Calculated properties

| Crystal | Symmetry | Case | Theory | Remark | Result |
|---|---|---|---|---|---|
| Sc4GeTe3 | I4/mmm | (001) surface, ending in Sc2GeTe over Sc | DFT (r2SCAN) | - | electron work function 3.58 eV |
| diamond-cubic Si | - | Asᵢ migration, charge state -1 | RPA+ on r²SCAN's orbitals | r2SCAN's gap at that k-point is only 0.25 eV in one structure, and the RPA is unsure at small gaps | 3D migration barrier 0.57 eV |
| GeSiSe₃ | C2/m | F-for-Se substitution, Wyckoff position 4i (0.31, 0, 0.12) | r²SCAN+rVV10 with HSE06 band edges | - | ZPL energy for electron capture by the 0 charge state 0.83 eV; relaxation energy for electron capture in charge state 0 0.39 eV; average phonon energy for electron capture in charge state 0 17 meV; lower limit on the Huang–Rhys factor for electron capture by a center of charge 0 23.2; configuration-coordinate crossing-point barrier for electron capture by the 0 charge state 0.12 eV; free-to-bound emission peak (radiative electron capture, initial q = 0) 0.43 eV |
| ordered Mg₀.₇₅Zn₀.₂₅Te | P4̄3m | H interstitial | DD-RSH-CAM | - | (+1/-1) transition level above the valence band 1.71 eV; (+1/-1) transition level below the conduction band 1.76 eV |
| CsErZnSe₃ | Cmcm | Ba-for-Cs substitution | hybrid DFT (HSE06) | 4f levels left out | (+1/-1) transition level above the valence band 2.83 eV; (+1/-1) transition level below the conduction band 0.22 eV |
| ordered Mg₀.₅Zn₀.₅S | Pna2₁ | (110) slab, top layer ZnS, then MgS, from the bulk band edges | hybrid DFT (HSE06) | - | ionization potential 6.97 eV |
| w-BN | - | Cu interstitial, in the growth limit that most favours this defect | r²SCAN with HSE06 band edges | - | charge-state +2 formation energy (EF at the VB maximum) 10.66 eV; charge-state +1 formation energy (EF at the VB maximum) 10.47 eV; charge-state 0 formation energy (EF at the VB maximum) 15.29 eV; charge-state -2 formation energy (EF at the VB maximum) 26.58 eV; charge-state -3 formation energy (EF at the VB maximum) 32.56 eV |
| Zr₄Ni₂H₉ | P1̄ | neutral Zr vacancy, under Zr-rich conditions, 2i site with fractional coordinates 0.25, 0.4, 0.58 | DFT (r2SCAN) | - | E_f (unrelaxed) 3.47 eV; change in total magnetization 0.0 Bohr magnetons |